Computed values

r²SCAN gives the (10-10) surface plane of hexagonal ScAgSn (space group P6₃mc) (3.9-Å-thick slab) a surface formation energy of 1.27 J m-2.

GGA-PBEsol predicts that a neutral Si vacancy (site 1 of 3) in Ca2RhPt3Si4 (space group P-4m2) (40-atom cell, from the pure elements) has an E_f of 1.51 eV.

r²SCAN gives the point defect Zr_Ta in trigonal TaNbMo₂C₂ (space group P3m1) (substituted fraction x = 1/4) a substitution energy E_sub of -0.05 eV.

r²SCAN predicts that tetragonal TaPd₅Zn₄ (space group P4/mmm) has an electronic density of states near the Fermi level (within about 0.2 eV) of 0.317 states/eV per atom.

LDA predicts that the neutral point defect Mg_Y in monoclinic MgLa₂Y (space group C2/m) (32-site supercell, all Δμ = 0 relative to the elemental phases) (remark: doubtful: it includes the strain energy of another functional's geometry) has an E_f of 0.15 eV.

SevenNet-l3i5 (machine-learned potential) predicts that the point defect Ag_Pt (next to 3 Co, 7 Ni and 2 Pt) in monoclinic Co₂Pt₃Ni₄ (space group C2/m) (substituted fraction x = 1/12) has a substitution energy E_sub of 0.99 eV.

MACE-MPA-0+D3(BJ) (machine-learned potential) gives the point defect Si_Al (site 2 of 3) in monoclinic Ga₅Al₃Sb₈ (space group Cm) (substituted fraction x = 1/6) a substitution energy E_sub of 0.86 eV.

r²SCAN gives Hf substituting for In in ZnInAlTe4 (space group I-4) (1 in 5) a net magnetic moment of the simulation cell (spin only) of 1 μ_B and a largest single-site spin moment (m_max) of 0.517 μ_B.

HSE gives the point defect Sn_Hg in tiemannite (HgSe) (substituted fraction x = 1/16) a computed largest energy gap near the Fermi level of 0.461 eV and a computed energy gap between occupied and unoccupied states of 0.461 eV. Measurements on undoped HgSe (F-43m) find a band gap of 0.0 eV (zero-gap material).

r²SCAN predicts that the (110) surface plane of monoclinic Zr₃TiMo₂N₆ (space group C2/m) (8.9-Å-thick slab) has an electronic density of states near the Fermi level (within about 0.2 eV) of 0.310 states/eV per atom.

HSE gives the (010) surface plane of monoclinic Ca₂Cu₂Sn (space group C2/c) (11.2-Å-thick slab) a vacuum work function of 3.20 eV.

MACE-MPA-0 (machine-learned potential) predicts that hexagonal Zr₃Pt₂NiAl₃ (space group P-62m) has a stiffness matrix element C44 of 79.39 GPa, a polycrystalline Poisson's ratio ν (Hill average) of 0.351, an aggregate compressional wave velocity VP of 4.864 km s⁻¹, a polycrystalline transverse sound velocity of 2.332 km s⁻¹ and a Debye temperature from elastic constants of 301.9 K.

HSE gives PdCu3N (space group Pm-3m) an electronic density of states near the Fermi level (within about 0.4 eV) of 0.049 states/eV per atom.

r²SCAN predicts that Mo3CoNi2Si3 (space group Imm2) has an electronic density of states near the Fermi level (within about 0.2 eV) of 0.795 states/eV per atom.

r²SCAN predicts that a free-standing 2D crystal of monoclinic HfSn₂S₆ (space group C2/m) (number of layers: 1) has an ionization energy of 6.95 eV.

PBEsol+DMFT predicts that In2MnTeO8 (space group Cmmm) has a largest long-lived d-shell local moment in the paramagnetic state of 3.005 μ_B and a largest equal-time local magnetic moment of any d shell of 3.198 μ_B.

GGA-PBEsol predicts that Ga2InP2As (space group Pmm2) has a volume of 22.6 Å3/atom.

PET-OMat-S (machine-learned potential) gives tetragonal TaNb₂Mn₃ (space group P4/mmm) a lowest zone-center optical phonon frequency (negative if imaginary) of 85.29 cm^-1.

mBEEF predicts that the neutral point defect Caᵢ in orthorhombic Ca₄MgS₅ (space group Immm) (30-atom host supercell) has a computed largest energy gap near the Fermi level of 3.368 eV and a computed energy gap between occupied and unoccupied states of 0.000 eV.

HISS gives the (10-10) surface plane of hexagonal Ti₂CoGa₃ (space group P6₃/mmc) (8.7-Å-thick slab) a total magnetic moment per atom of 0.65 μB per atom.

HSE06+D3 gives a sheet of Cu2SnBr6 (space group R-3) (3 layers) a computed bandgap energy of 1.67 eV.

HSEsol gives the (010) surface plane of orthorhombic Pd₂Se₃ (space group Pbcn) (13.0-Å-thick slab) (remark: doubtful: it includes the strain energy of another functional's geometry) a surface formation energy of 0.64 J m-2.

HSE predicts that orthorhombic CsKCdPb (space group Ama2) has a formation energy of -0.20 eV atom⁻¹.

GGA-PBEsol predicts that the (001) surface plane of cubic CaPtSi (space group P2₁3) (6.3-Å-thick slab) has an electronic density of states near the Fermi level (within about 0.2 eV) of 0.558 states/eV per atom.